First-principles data

- ZrPdCu in I4mm: r2SCAN magnitude of CQ(Pd) 67.6 MHz, frequency of the uppermost Pd NQR line 20.3 MHz, electric field gradient Vzz at Cu -1.28 ×10²¹ V/m², η of the EFG at Cu 0.00, magnitude of CQ(Cu) 6.79 MHz, frequency of the uppermost Cu NQR line 3.40 MHz
- Mg2Ga2Se2S3 in P-3m1: r²SCAN+rVV10 magnitude of CQ(Ga) 30.7 MHz, frequency of the uppermost Ga NQR line 15.4 MHz, electric field gradient Vzz at Se -13.4 ×10²¹ V/m², η of the EFG at Se 0.00
- Sc4IrZn2Al in R-3m: r2SCAN magnitude of CQ(Al) 3.05 MHz, frequency of the uppermost Al NQR line 0.915 MHz
- BaSr2Zn2 in P4/mbm: r2SCAN magnitude of CQ(Sr) 24.9 MHz, frequency of the uppermost Sr NQR line 4.14 MHz, electric field gradient Vzz at Zn -2.79 ×10²¹ V/m², η of the EFG at Zn 0.68, magnitude of CQ(Zn) 8.24 MHz, frequency of the uppermost Zn NQR line 2.30 MHz
- Cs2PaCl6 in P-3m1: r²SCAN+rVV10 magnitude of CQ(Cl) 5.28 MHz, frequency of the uppermost Cl NQR line 2.77 MHz
- CaAu2Ge in Pnma: r2SCAN magnitude of CQ(Ge) 26.5 MHz, frequency of the uppermost Ge NQR line 4.23 MHz
- Sr4OF6 in P42/nmc: r2SCAN magnitude of CQ(O) 1.18 MHz, frequency of the uppermost O NQR line 0.354 MHz
- CeVSbO6 in P-31c: r²SCAN+U magnitude of CQ(Sb) 43.4 MHz, frequency of the uppermost Sb NQR line 13.0 MHz, electric field gradient Vzz at O 6.66 ×10²¹ V/m², η of the EFG at O 0.74, magnitude of CQ(O) 4.12 MHz, frequency of the uppermost O NQR line 1.14 MHz